formula & space group & theory & remark & enthalpy of formation [eV/atom] \\
\hline
TaZrMo2P4 & Pmm2 & mBEEF & - & -0.80 \\
CdHgZn3S5 & R3m & DFT (r2SCAN) & - & -0.77 \\
Y6Si3TeS2 & C2/m & WC & doubtful: it includes the strain energy of another functional's geometry & -1.40 \\
Ag4CaBi2 & R-3m & DFT (PBEsol) & - & -0.19 \\
ordered InP0.875As0.125 & F-43m & DFT (PBEsol) & - & -0.20 \\
ordered Pd2Ge0.5Si0.5 & P4/mmm & DFT (PBEsol) & - & -0.57 \\
ordered CdS0.75Se0.25 & I4/mmm & r2SCAN+SOC & - & -0.71 \\
V3Zn & Cmmm & DFT (LDA) & - & -0.03 \\
Na2LaBiSe4 & P2/m & DFT (LDA) & doubtful: it includes the strain energy of another functional's geometry & -1.20 \\
BaMnZnF6 & P312 & TPSS & doubtful: it includes the strain energy of another functional's geometry & -2.87 \\
ordered Ba2Zn0.75Cd0.25 & C2/m & DFT (PBEsol) & - & -0.14 \\
Fe6Co4MnNi & C2/m & PET-OMat-S (machine-learned potential) & - & 0.01 \\
MgCdSnSe2S & Cm & hybrid DFT (HSE06) & - & -0.79 \\
Pt7Pd & Fm-3m & hybrid DFT (HSE06) & - & -0.03 \\
ordered AlAs0.4P0.6 & R3m & PET-MAD-S 1.6 (machine-learned potential) & - & -0.68 \\
Pd2AuAl & P4/mmm & DFT (LDA) & - & -0.63 \\
Ti2NiAl3 & R-3m & RPA@r2SCAN & - & -0.48 \\
MgAs4O8 & P-1 & DFT (PBEsol) & - & -1.33 \\
K4H4TeSSe2 & Cm & optPBE-vdW & - & -0.73 \\
Ba2Li & I4/mcm & DFT (PBEsol) & - & 0.03 \\
Si5C4Ge & I-4m2 & PET-MAD-S 1.6 (machine-learned potential) & - & -0.07 \\
Li2Na2STe & P4mm & PET-OMat-S (machine-learned potential) & - & -0.90 \\
In3Al2Ga2SbAs6 & Cm & DFT (r2SCAN) & - & -0.42 \\
AuSnSb & P213 & r2SCAN+rVV10 & doubtful: it includes the strain energy of another functional's geometry & -0.12 \\
Zr4Ta3TiGe4 & I-42m & DFT (r2SCAN) & - & -0.73 \\
SrZrP2O8 & C2/m & optB88-vdW & doubtful: it includes the strain energy of another functional's geometry & -3.06 \\
Hf3C2O & P-3m1 & r2SCAN-L & - & -1.65 \\
VTaSi & P4/nmm & DFT (PBEsol) & - & -0.22 \\
ordered HgGa0.5Al0.5 & C2/m & hybrid DFT (HSE06) & - & 0.11 \\
GaPS2TeSe & P1 & SCAN+rVV10 & - & -0.34 \\
Ca6Ni3Pd2Rh & Immm & r2SCAN+rVV10 & - & -0.18 \\
Pt2B & Fm-3m & DFT (LDA) & - & -0.21 \\